We ran WC on WRuCu$_{2}$ (I4/mmm) and found that its density of states within about 0.2 eV of the Fermi energy is 0.576 states/eV per atom and its average Fermi velocity is 4.894 10⁵ m/s. When CaRh3GaGe (P-6m2) is calculated with HSE06, the density of states within about 0.2 eV of the Fermi energy is 0.401 states/eV per atom, the G$_{H}$ is 73.68 GPa, the Hill-averaged Young's modulus is 189.0 GPa, the elastic stiffness coefficient c$_{11}$ is 216.4 GPa, the elastic stiffness coefficient c$_{12}$ is 71.38 GPa and the elastic stiffness coefficient c$_{13}$ is 120.5 GPa. We ran HSE06 on CoGa2 (P4/mmm) (+2% biaxial strain in the (110) plane, other dimensions held) and found that its density of states within about 0.2 eV of the Fermi energy is 0.415 states/eV per atom and its average Fermi velocity is 6.862 10⁵ m/s. When Hf$_{2}$MoN$_{3}$ (Immm) is calculated with SG4, the density of states within about 0.2 eV of the Fermi energy is 0.349 states/eV per atom. We ran r²SCAN on NbMoSeTe3 (P3m1) (-1.5% biaxial strain in the (0001) plane) and found that its density of states within about 0.2 eV of the Fermi energy is 0.261 states/eV per atom, its spin polarization near E$_{F}$ is -30.65 % and its maximum local spin moment is 0.548 μB. When Hf2S3Te (Pm) is calculated with rev-vdW-DF2, the density of states within about 0.2 eV of the Fermi energy is 0.073 states/eV per atom. When PtSn$_{2}$ (I4/mcm) is calculated with r²SCAN, the density of states within about 0.2 eV of the Fermi energy is 0.465 states/eV per atom, the direction-averaged Drude plasma frequency is 5.020 eV, the intraband plasma frequency ω$_{p}$ (E ∥ ab) is 5.233 eV, the ω$_{p}$ ∥ c is 4.565 eV, the orientation-averaged ρλ product is 13.29 10⁻¹⁶ Ω m² and the basal-plane ρλ is 12.18 10⁻¹⁶ Ω m². When TiGa$_{2}$Al$_{3}$ (P$\bar{4}$m2) is calculated with LDA, the density of states within about 0.2 eV of the Fermi energy is 0.401 states/eV per atom. When NbRhPtPd (I-4m2) (on the lattice of NbRhPtCu) is calculated with r2SCAN+SOC, the density of states within about 0.2 eV of the Fermi energy is 0.605 states/eV per atom and the average Fermi velocity is 3.821 10⁵ m/s. When Ag$_{2}$ZnPbS$_{4}$ (I$\bar{4}$2m) (pressurized to 3 GPa) is calculated with GGA-PBEsol, the density of states within about 0.2 eV of the Fermi energy is 0.206 states/eV per atom. When Ni2CuAl3 (Cmmm) (at 10 GPa) is calculated with r2SCAN+rVV10, the density of states within about 0.2 eV of the Fermi energy is 0.244 states/eV per atom. When CuAl (P4$_{2}$/mmc) (in the AgAl lattice) is calculated with r²SCAN, the density of states within about 0.2 eV of the Fermi energy is 0.306 states/eV per atom.